Calculated properties

| formula | case | method | Bader charge of the reacting Cl at the TS [e] |
|---|---|---|---|
| Ru(0001) with a terrace Cl density of 1.0 per nm² | etch step *RuO + *Cl → RuOCl(g) (the Ru is an adatom, and takes Cl from the terrace), simulation cell with a 1.01 nm² cross-section parallel to the surface | r²SCAN+rVV10 | -0.52 |